First-principles data

With r2SCAN+rVV10, we obtain for a freestanding ZrO₂ membrane with (112) faces and 8 cation layers, derived from the tetragonal P42/nmc polymorph (indexed with a = 3.6 Å, b = 3.6 Å, c = 5.2 Å, coverage of 3 HF per 37 Å² on each surface) (remark: not checked against measurements; it may have no barrier to the lower form; only metastable) an effective CN in cation plane 1, numbered from the surface inward and averaged over both faces of 6.4, an effective CN in cation plane 2, numbered from the surface inward and averaged over both faces of 6.1, an effective CN in cation plane 3, numbered from the surface inward and averaged over both faces of 6.2 and an effective CN in cation plane 4, numbered from the surface inward and averaged over both faces of 6.4.
With r2SCAN+rVV10, we obtain for a free-standing (001) slab of polar orthorhombic (Pca21) Hf₀.₅Zr₀.₅O₂ with 6 cation layers (polar c axis, alternating Hf and Zr planes, 2 HCl adsorbed on each surface per 26 Å² cell, surfaces labeled by the as-cut polarization) (remark: not checked against measurements; the film left that phase as it relaxed, and what it became depends on the search) an effective CN in cation plane 1, counted from the surface toward which the polarization points of 6.7, an effective CN in cation plane 2, counted from the surface toward which the polarization points of 6.9, an effective CN in cation plane 3, counted from the surface toward which the polarization points of 6.8, an effective CN in cation plane 4, counted from the surface toward which the polarization points of 6.8, an effective CN in cation plane 5, counted from the surface toward which the polarization points of 6.9 and an effective CN in cation plane 6, counted from the surface toward which the polarization points of 6.7.
With r2SCAN+rVV10, we obtain for a freestanding HfO₂ membrane with (110) faces and 6 cation layers, derived from the tetragonal P42/nmc polymorph (ε∥ = -3% (biaxial), both faces clean, (hkl) in the 3.6 × 3.6 × 5.2 Å setting) (remark: not checked against measurements; it may have no barrier to the lower form; only metastable) an effective CN in cation plane 1, numbered from the surface inward and averaged over both faces of 4.9, an effective CN in cation plane 2, numbered from the surface inward and averaged over both faces of 6.7 and an effective CN in cation plane 3, numbered from the surface inward and averaged over both faces of 7.1.